Computed values

compound; space group; theory; result
TaBe12; I4/mmm; r2SCAN meta-GGA; "average partial charge on tantalum by Bader partitioning 0.47 e; average partial charge on beryllium by Bader partitioning 0.94 e"
Ta3NbFe8; R3m; r2SCAN meta-GGA; "Bader volume averaged over Ta sites 15.4 Å³; Bader volume averaged over Nb sites 14.7 Å³; Bader volume averaged over Fe sites 12.6 Å³"
Zr2MnIr4Si3; P-4m2; r2SCAN meta-GGA; "G-modulus 65.0 GPa; Young's modulus E 177 GPa; transverse contraction ratio 0.36; mass density 11.4 g/cm³; B 215 GPa; universal anisotropy factor AU 0.35"
Cu3(PO4)2 (copper phosphate); R3; r2SCAN meta-GGA; "B/G ratio 1.90; longitudinal acoustic velocity 5.15 km s⁻¹; S-wave velocity VS 2.87 km s⁻¹; average elastic wave velocity vm 3.19 km s⁻¹; Debye temperature θD 417 K; amorphous limit of the lattice thermal conductivity 1.2 W m-1 K-1"
C5H8N10; P21; r2SCAN+rVV10; "hydrostatic pressure coefficient of the energy gap -190 meV/GPa; calculated dE_g/d ln V 2.81 eV; calculated volume deformation potential of the minimum direct band gap 2.63 eV; B 14.8 GPa"
HfTi2Ni3PdAs4; Pm; r2SCAN meta-GGA; "per-atom electron population of the occupied Pd(4d) states 9.1; occupied Pd 4d band center relative to the Fermi level -4.30 eV; per-atom electron population of the occupied As(4s) states 1.6; occupied As 4s band center relative to the Fermi level -12.28 eV; per-atom electron population of the occupied As(4p) states 3.8; occupied As 4p band center relative to the Fermi level -4.46 eV"
CaPd2Ga5; Immm; r2SCAN meta-GGA; D(EF) 0.26 per eV per atom
LiN; Immm; r2SCAN meta-GGA; "average partial charge on lithium by Bader partitioning 0.88 e; average partial charge on nitrogen by Bader partitioning -0.88 e"